DFT results

At the DFT-PBE level, AgBiO2 (space group R-3m) (under biaxial strain of +0.5% in the (0001) plane) (remark: doubtful) shows a hole mass (harmonic mean over directions) of 1.554 m_e.

At the DFT-r2SCAN level, RbScTi2O6 (space group I-42m) (external pressure of 5 GPa) shows a hole mass (harmonic mean over directions) of 1.100 m_e.

According to SCAN, GaBP2 (space group R3m) has a hole mass (harmonic mean over directions) of 0.274 m_e.

At the DFT-PBEsol level, B-Nb2O5 (space group C2/c) shows a hole mass (harmonic mean over directions) of 4.088 m_e.

At the SCAN level, InGaAl2Sb4 (space group Cm) shows a hole mass (harmonic mean over directions) of 0.105 m_e.

According to PBE+D3, Sn3SSe5 (space group R3) (-1.5% biaxial strain in the (0001) plane) has a hole mass (harmonic mean over directions) of 0.467 m_e, an energy relative to the unstrained cell of 4.232 meV/atom and a mean in-plane stress, positive in tension of -1.757 GPa.

At the DFT (LDA) level, ordered Ge0.25Si0.75O2 (space group Pmmm) (external pressure of 5 GPa) shows a hole mass (harmonic mean over directions) of 1.237 m_e.

According to DFT-PBE, Zr2O3Se (space group Pmm2) (remark: doubtful) has a hole mass (harmonic mean over directions) of 1.167 m_e.

At the vdW-DF level, Ga2YBN4 (space group Pm) (remark: doubtful) shows a hole mass (harmonic mean over directions) of 2.485 m_e.

At the DFT-PBEsol level, TaSbO5 (space group I4mm) (external pressure of 2 GPa) (remark: doubtful) shows a hole mass (harmonic mean over directions) of 1.444 m_e.

At the DFT-PBE level, SnCaHf2O6 (space group Amm2) shows a hole mass (harmonic mean over directions) of 1.560 m_e.

According to DFT (LDA), an atomically thin sheet of InSe (remark: doubtful) has a hole mass (harmonic mean over directions) of 3.577 m_e.

According to r2SCAN+D3(BJ), CdZnGa4O8 (space group C2/m) (remark: doubtful) has a hole mass (harmonic mean over directions) of 1.667 m_e.

At the DFT-r2SCAN level, LiHS (space group Pmc21) shows a hole mass (harmonic mean over directions) of 0.991 m_e.

According to PBE+D3(BJ), WMo3S6Se2 (space group Cm) (external pressure of 6 GPa) has a hole mass (harmonic mean over directions) of 0.599 m_e.

According to DFT-PBEsol, Mg3SeTe2 (space group Imm2) (remark: doubtful) has a hole mass (harmonic mean over directions) of 0.750 m_e.

According to PBEsol+D3(BJ)-ATM, AsSbSe3 (space group Pnma) has a hole mass (harmonic mean over directions) of 0.574 m_e.

According to DFT-PBEsol, KAgO (space group I4/mmm) has a hole mass (harmonic mean over directions) of 2.998 m_e.

At the PBE+D3(BJ) level, CdSnO3 (space group R32) (remark: doubtful: the gap is so narrow that the bands may be inverted) shows a hole mass (harmonic mean over directions) of 1.718 m_e.

At the DFT-PBE level, Ca2TiSnO6 (space group P4/mmm) shows a hole mass (harmonic mean over directions) of 1.246 m_e.

At the DFT-PBEsol level, InGaAlN3 (space group Cmc21) (under biaxial strain of +1.5% in the (010) plane) shows a hole mass (harmonic mean over directions) of 0.483 m_e, an energy relative to the unstrained cell of 5.277 meV/atom and a mean in-plane stress, positive in tension of 4.656 GPa.

According to DFT-PBE, Cu3VSe2S2 (space group Cmm2) (under biaxial strain of -1.2% in the (010) plane) has a hole mass (harmonic mean over directions) of 0.627 m_e, an energy relative to the unstrained cell of 1.658 meV/atom and a mean in-plane stress, positive in tension of -0.937 GPa.

At the DFT-r2SCAN level, cubic BaZrO3 (space group Pm-3m) (uniaxial strain ε = -1.6% along [110]) (remark: doubtful) shows a hole mass (harmonic mean over directions) of 1.216 m_e.

At the vdW-DF level, Sc3GaO6 (space group R3) (under biaxial strain of -3% in the (11-20) plane) (remark: doubtful) shows a hole mass (harmonic mean over directions) of 1.371 m_e.

At the DFT-PBE level, BaSrCdO3 (space group Imm2) shows a hole mass (harmonic mean over directions) of 1.400 m_e.

According to DFT-PBEsol, Na2LiS3 (space group Amm2) (under biaxial strain of -1% in the (001) plane) has a hole mass (harmonic mean over directions) of 0.889 m_e, an energy relative to the unstrained cell of 1.112 meV/atom and a mean in-plane stress, positive in tension of -0.729 GPa.

According to DFT-PBE, Ba2TiSnO6 (space group P4/mmm) (remark: doubtful) has a hole mass (harmonic mean over directions) of 1.139 m_e.

At the GLLB-SC level, ordered Mg0.5Zn0.5O (space group R-3m) (biaxially strained by +2% in the (0001) plane, cell otherwise fixed) (remark: doubtful) shows a hole mass (harmonic mean over directions) of 1.179 m_e.

According to DFT-r2SCAN, SrAl2ZrO6 (space group P4/mmm) (at 6 GPa) has a hole mass (harmonic mean over directions) of 0.796 m_e.

According to DFT-r2SCAN, CaSnZr2O6 (space group P4/mmm) (remark: doubtful) has a hole mass (harmonic mean over directions) of 1.565 m_e.

At the optB88-vdW level, MgZn3S2Se2 (space group P3m1) (+3% axial strain along [1-100] at fixed cross-section) shows a hole mass (harmonic mean over directions) of 0.438 m_e.

At the LAK level, ScAlO3 (space group Cm) shows a hole mass (harmonic mean over directions) of 1.702 m_e.